First-principles data

Calculations on the reaction Co(CH3N(CH3)CH2CHN(CH3)CH3)Cl2* → CoCl2* + CH3N(CH3)CH2CHN(CH3)CH3* on Co(0001) with rev-vdW-DF2 (remark: a reactant or product has no intact minimum) yield a stretched Co-N bond length in the TS geometry (bond breaking) of 2.71 Å, a TS imaginary mode frequency with a frozen slab (absolute value) of 36 cm-1 and a Q_ads^TS (Bader, net) of -0.72 e. With rev-vdW-DF2, we obtain for the reaction Co(iPr-dad)* → Co* + iPr-dad* on Co/Si-terminated CoSi(100) (iPr-dad: 1,4-diisopropyl-1,4-diazabutadiene) (remark: the barrier may be too low, as DFT didn't follow the whole path; a much lower path may exist) a stretched Co-N bond length in the TS geometry (bond breaking) of 3.20 Å, a TS imaginary mode frequency with a frozen slab (absolute value) of 53 cm-1, a Q_ads^TS (Bader, net) of -0.94 e and a zero-point energy contribution to the forward activation barrier of -0.05 eV.